DFT results

With r2SCAN, we obtain for Cd2SnGeN4 [Pmn21, no. 31] a magnetic moment per atom of 0.0 μB/atom. Calculations on Th5Ge3 [P63/mcm] with r2SCAN+rVV10 yield an average volume per atom of 27 Å³ per atom. Calculations on La2ZnSb4 [P-4m2, no. 115] with r2SCAN+rVV10 yield a magnetic moment per atom of 0.0 μB/atom. With r2SCAN+rVV10, we obtain for Lu2CdSe4 [Fd-3m, no. 227] an average volume per atom of 27 Å³ per atom. With the study of doping limits (r2SCAN, against HSE06's band edges), we obtain for Tm2O2(CN2) [P-3m1] an n-type doping limit below the conduction band minimum of 1.49 eV and a Fermi-level limit for hole doping, measured upward from the top of the valence band of 1.91 eV. Calculations on Sc2Mg2N [P-3m1] with r2SCAN yield an average surface energy of the equilibrium crystal shape of 0.97 J/m², a Wulff area fraction of the main facet family of 35 %, a flatness of the Wulff construction of 1.259, a crystal elongation from the Wulff construction of 1 and a ΔEf (5 nm particle) of -0.711 eV/atom. With derived from HSE06, and from the study of doping limits (r2SCAN, against HSE06's band edges), we obtain for Ruddlesden-Popper Ba2ZrO4 [I4/mmm] an energy span from the hole-doping limit to the electron-doping limit of 4.20 eV. Calculations on Pt2Zn11 [I-43m, no. 217] (no spin) with r2SCAN yield an average volume per atom of 14 Å³ per atom.